First-principles data

compound & method & minimum adsorbate–surface Al–Mo distance [Å] & minimum adsorbate–surface C–Mo distance [Å] & minimum adsorbate–surface N–Mo distance [Å] & internal Al-C bond length of the adsorbate [Å] & internal Al-N bond length of the adsorbate [Å] & internal C-N bond length of the adsorbate [Å] \\
\hline
Al(N(CH3)2)(CH3)2 adsorbed on Mo(111) & rev-vdW-DF2 & 2.72 & 2.26 & 2.23 & 2.23 & 1.96 & 1.48 \\